[r2SCAN] (010) LuNi surface (Pnma, no. 62), film thickness 6.0 Å: mean distance to the nearest neighbour = 2.556 Å, distance between the film's outermost nuclei = 3.873 Å, shortest distance between two atoms = 2.399 Å
[LDA] (001) RuO2 surface (C2/m, no. 12), film thickness 10.8 Å: density of states within about 0.2 eV of the Fermi level = 0.639 states/eV per atom